[rev-vdW-DF2] half a monolayer of O in threefold-hollow sites on Mo(110), 2×1, band of the Si-O stretch of O bonded to three Mo and Si (mixed with the symmetric Mo-O stretch of O bonded to three Mo and Si; one mode per cell) at the reacting site after the step SiMe3(NMe2) → SiMe3* + NMe2*, 1.1 nm² cell (remark: the product may have lower forms): mean bond distance of the stretching bonds = 1.729 Å
[harmonic transition-state theory on r2SCAN+rVV10//rev-vdW-DF2] reaction Cu(CH3C(O)CHC(CH2)O)(acac)* → Cu(acac)* + CH3C(O)CHC(CH2)O* on Al/Cu-terminated θ-CuAl2(101), acac: acetylacetonate (remark: the same calculation in rev-vdW-DF2 missed its lab check on barriers; the saddle has no imaginary mode on a rigid slab; further bonds break past the saddle): log10 kf(200 °C) in s⁻¹ = 12.4, log10 kf(300 °C) in s⁻¹ = 12.4, log10 kf(400 °C) in s⁻¹ = 12.4, log₁₀(k_−1/s⁻¹), reverse step, per site with θ = 1 for each reacting adsorbate, T = 300 °C = 8.1
[binary-encounter-Bethe (BEB) theory on G0W0 levels//ωB97X-D3(BJ)] gaseous Mg(NH2)(NHtBu), name: amido(tert-butylamido)magnesium (remark: not checked against measurements): total electron impact ionisation cross-section at 8 eV = 0.00379 Å², total electron impact ionisation cross-section at 10 eV = 0.611 Å², total electron impact ionisation cross-section at 12 eV = 1.45 Å², total electron impact ionisation cross-section at 15 eV = 3.72 Å², total electron impact ionisation cross-section at 20 eV = 8.38 Å², total electron impact ionisation cross-section at 30 eV = 14.8 Å²
[LAK on r2SCAN geometries] amorphous In-Zn oxide (In:Zn = 1:5), Zn atom (bonded to 4 O; 3.66 Å from the defect) at an O vacancy (charge 0; the missing O was bonded to 1 In and 3 Zn; nearest metals Zn at 1.6 Å, Zn at 2.1 Å, Zn at 2.3 Å, In at 2.6 Å and Zn at 3.3 Å) (remark: such values missed their lab check; a learned potential made the glass): ⁶⁷Zn NMR quadrupolar coupling parameter C_Q = 16.8 MHz